Pd diffusion along the coincidence interface of Cu(111) with Ti-terminated TiN(111), matched at 4:3 surface cells, rotated by 30°, TiN strained by -2.4% and -2.4% by RPBE (remark: the same calculation in r2SCAN missed its lab check; an idealized interface) -> energy of the substitutional Pd above the most stable state of Pd there 0.00 eV, energy of the pair of substitutional Pd and a vacancy on Cu sites above the most stable state of Pd there 0.88 eV